Calculated properties

Calculations on an unsupported 5-cation-layer (111) slab cleaved from ferroelectric o-Hf<sub>0.5</sub>Zr<sub>0.5</sub>O<sub>2</sub> (Pca21) (c-axis polarization, Hf and Zr occupying alternate planes, 1×2 lateral cell, adsorbed OH⁻ on the positive face and H⁺ on the negative face, each at a coverage of 1 per 91 Å²) with r²SCAN on r²SCAN+rVV10 geometries (remark: not checked against measurements; sensitive to the arrangement of H) yield a vacuum level at the polarization's positive face minus that at its negative face of -0.71 eV.
Calculations on an unsupported 3-cation-layer (111) slab cleaved from ferroelectric o-HfO<sub>2</sub> (Pca21) (polarized along c, with OH⁻ and H⁺ bound to the positive and negative surfaces respectively, each at a coverage of 1 per 45 Å²) with r²SCAN+rVV10 (remark: not checked against measurements; sensitive to the arrangement of H) yield a vacuum level at the polarization's positive face minus that at its negative face of 0.39 eV and a change in ionisation energy from the bare film (from the bulk band edge, mean of both faces) of -0.58 eV.